| compound | symmetry | case | theory | remark | electron work function [eV] | lab value |
|---|---|---|---|---|---|---|
| Mg3Zn2O5 | C2/m | (100) slab, 12.9 Å slab | LDA | - | 5.09 | - |
| TaW | Pm-3m | (110) slab, 9.2 Å slab | GGA-PBE | - | 4.75 | - |
| BaAu2 | P6/mmm | (11-20) slab, 12.0 Å slab | r²SCAN | - | 3.16 | - |
| WMo | Cmmm | (010) slab, 4.4 Å slab | LDA | - | 4.75 | - |
| orthorhombic MnP | Pnma | (001) surface, 11.7 Å film | LDA | - | 5.03 | - |
| fluorite-type Al2Cu | - | (110) slab, 10.1 Å slab | PBEsol+D3(BJ) | - | 4.48 | - |
| Ti2GaSi | - | (010) film, ~10 Å thick, indexed on the ordered crystal's axes | MS2 | doubtful: a missing or small moment may come from starting with too little spin, or none | 4.32 | - |
| CuPt-ordered Ga2AsSb | - | (11-20) slab, 6.3 Å slab | GGA-PBEsol | - | 4.79 | - |
| HfSnSe4 | C2/m | sheet, 1 layer | LDA | - | 6.03 | - |
| W3Mo | Cmmm | (010) slab, 9.0 Å slab | r²SCAN | - | 4.82 | - |
| Zn2C | P42/mnm | (001) slab, 4.9 Å slab | r²SCAN | - | 4.47 | - |
| CoNiGe2 | Pmn21 | (010) slab, 10.7 Å slab | r²SCAN | - | 4.76 | - |
| bcc elemental iron | Im-3m | (110) slab, 22.0 Å slab | optB88-vdW | - | 4.70 | work function = 5.05 eV (bcc, single crystal, (110) face) |
| nickel monosilicide | Pmmn | (010) slab, 6.5 Å slab | vdW-DF2 | - | 4.76 | NiSi (Pnma): work function = 4.84 eV (approximate value) |
| hcp yttrium | - | (10-10) slab, 9.3 Å slab | GGA-PBEsol | - | 3.37 | Y (P63/mmc): work function = 3.2 eV (polycrystal) |
| Ag | - | (0001) film, about 10 Å thick, with In for the outermost Ag | GGA-PBEsol | doubtful | 3.92 | - |
| HfCoNiSi2 | I-4m2 | (100) surface, 3.7 Å film | GGA-PBEsol | - | 4.46 | - |
| molybdenum monophosphide | P-6m2 | (11-20) slab, 9.7 Å slab | GGA-PBE | - | 4.57 | - |
| W2MoSi6 | - | (100) film, approximately 12 Å in thickness, {112}-oriented in the parent tetragonal frame, aluminum in place of the outermost silicon | GGA-PBE | - | 4.59 | - |
| NiFe | P-6m2 | (11-20) slab, 8.6 Å slab | GGA-PBEsol | - | 4.42 | - |
| titanium monosilicide | P63/mmc | (10-10) slab, 11.8 Å slab | r²SCAN | - | 4.33 | - |
| LT-TiPtGe | - | (110) slab, 6.4 Å slab | GGA-PBE | - | 4.28 | - |
| NiO | - | (001) film, about 10 Å thick | GGA-PBEsol | doubtful | 4.70 | - |
| TiMoN2 | P-3m1 | (10-10) slab, 7.3 Å slab | LDA | - | 4.54 | - |
| B20 cobalt monosilicide | - | (001) slab, 6.6 Å slab | WC | - | 4.52 | CoSi (P213): work function = 4.87 eV (polycrystal) |
| LaAlGe | I41md | (110) surface, 6.2 Å film | LDA | - | 3.63 | - |
| rock-salt columbium carbide | Fm-3m | (001) slab, 13.4 Å slab | LDA | - | 4.02 | NbC (Fm-3m): work function = 4.02 eV (298 K) |
| TaW2C3 | P-6m2 | (11-20) surface, 7.3 Å film | r²SCAN | - | 4.54 | - |
| LaPt2GeSi | Pmm2 | (010) surface, 6.5 Å film | GGA-PBEsol | - | 4.07 | - |
| TiWGe2Si2 | C2 | (100) slab, 8.3 Å slab | r²SCAN | - | 4.46 | - |
| WGeSi | Cmcm | (010) slab, 12.1 Å slab | GGA-PBE | doubtful | 4.22 | - |
| PtAuIn4 | R-3m | (11-20) slab, 9.3 Å slab | GGA-PBE | - | 4.30 | - |